Calculated properties

orthorhombic AgRb3F4 (space group Pmn21) / DFT-r2SCAN / electron mass (along a) 0.57 m_e / electron mass (along c) 0.59 m_e / electron mass (along b) 0.59 m_e